| Crystal | Case | Functional | Remark | Result |
|---|---|---|---|---|
| amorphous SiO<sub>2</sub> (OSiMe3: 2.1 nm⁻², OH: 2.1 nm⁻²) | O atom (in C11H20O2; bonded to C, and to Si of the surface; accepting an H bond from O) of reacted 2,2,6,6-tetramethyl-3,5-heptanedione (enol) (turned into C12H23O2 (with CH3 from the slab, on Si)), θ = 0.69 nm⁻² | r2SCAN+rVV10 | one small patch, and a learned potential made the glass; the surface is metastable, as it has a lower form; other products may be lower | O-C bond distance 1.45 angstrom; O–Si(surf) bond length 1.65 angstrom; acceptor···H separation in the H bond accepted from O–H 1.80 angstrom; Δz above the uppermost heavy atom of the adsorbate-free surface -0.1 angstrom |
| monoclinic HfO<sub>2</sub>(001) after fluorination, with 7.6 F atoms/nm² in bridge sites | O atom (in C6H15O3Si; bonded to C and Si; one of 2 alike) of reacted Si(OEt)4 (split into C6H15O3Si (on Hf and O) and C2H5O (on Hf)), θ = 0.95 nm⁻² | r2SCAN+rVV10 | one of several forms of this termination; the surface is metastable, as it has a lower form; other products may be lower | O-C bond distance 1.43 angstrom; O-Si bond distance 1.61 angstrom; Δz above the uppermost heavy atom of the adsorbate-free surface 2.2 angstrom |